Simulation summary

At the RPBE ΔSCF on r2SCAN+rVV10 geometries level, a surface Ti atom (bonded to 5 N, and to Zn of the adsorbate; level with the adsorbate-free surface's top heavy atom; one of 2 alike) beside the adsorbed product of the step ZnEt2 → ZnEt* + Et* on clean (100) surface of TiN (surface concentration Γ = 0.86 nm⁻²) (remark: its lab check passed, but had no case like this; its calibration, in a metal, may not carry over; the product may have lower forms) shows a core-level Ti 2p3/2 binding energy (from the Fermi level, calibrated to one measured line) of 454.70 eV.